Within RPBE + Boltzmann transport with electron-phonon scattering, LiPtAl2 intermetallic [Fm-3m] (remark: the same calculation in r2SCAN missed its lab check on Hall coefficients for a constant mean free path) is found to have an ordinary weak-field Hall coefficient at 295 K (negative if electron-like) of 1.88 ×10⁻¹⁰ m³/C and a phonon-limited Hall mobility at 295 K of 27 cm²/(V s). Within transition-state theory on HSE06-D3(BJ)//r²SCAN+rVV10, the reaction Hf(MeCp)2Me(OMe) → Hf(MeCp)2(OMe)* + Me* (Hf(MeCp)2Me(OMe) = methoxo(methyl)bis(methylcyclopentadienyl)hafnium) on hydroxylated monoclinic ZrO2(-111) facet bearing 4.5 bridging OH groups per square nanometer (1.33 nm² surface unit cell, gas-phase pressure of 10 Pa) (remark: r2SCAN+rVV10 missed its lab check on sticking probabilities; includes a rearrangement of the surface; the product can fall back, so it assumes a further step that takes 1 s; with estimated vibrations) is found to have a log10 of the net rate per site in s⁻¹, ignoring competing reactions (150 °C) of 0.0, a log10 of the net rate per site in s⁻¹, ignoring competing reactions (250 °C) of -0.4, a log10 of the net rate per site in s⁻¹, ignoring competing reactions (350 °C) of -3.0 and a log10 of the net rate per site in s⁻¹, ignoring competing reactions (450 °C) of -4.9.